Computed values

[HSE06 hybrid DFT] wurtzite ZnO (space group P63mc), Ag on Zn's site next to Sn on Zn's site, charge +2, spin 1/2, about C1 symmetry, nucleus: Zn with 4 O at 1.96 to 1.98 Å, 3.44 Å from the atom with the most spin: C_Q(⁶⁷Zn) = 2.90 MHz, EFG asymmetry (V_xx − V_yy)/V_zz = 0.74, spin-up minus spin-down electron count in the atom's Voronoi cell = 0.002 electrons, s-orbital spin population in the atom's PAW sphere = -0.001 electrons, PAW-sphere p spin population of the atom = -0.001 electrons, d contribution to the site's PAW-sphere spin magnetisation = 0.005 electrons